Calculated properties

Task: estimate the PBEsol result for TiO2 in the rutile structure with Al on 2 of the Ti sites and 1 O site left vacant in 8 formula units (single quasirandom atomic arrangement, relaxed to σ_ij = 0) (remark: not checked against measurements).
Answer: energy relative to 0.75 rutile TiO2 + 0.125 corundum Al2O3 212.0 meV per formula unit